Calculated properties

Formula & Case & Method & Remark & Minimum eigenvalue of ΔP$_{ij}$ = P$_{ij}$(saddle) − ⟨P$_{ij}$(ground state)⟩, averaged over orientations, P being the elastic dipole tensor (positive for expansion) [eV] & Intermediate principal value of the saddle-point elastic dipole tensor relative to the orientation-averaged ground state (positive = expansive) [eV] & Highest principal value of the activation elastic dipole tensor (saddle point minus orientation-averaged ground state, positive for expansion) [eV] \\
\hline
bromellite (beryllium monoxide) & Zn hopping between interstitial positions, path: the lowest for long-range travel within one plane, charge +2 & DFT (r2SCAN) & not checked against measurements & -1.3 & 0.8 & 3.7 \\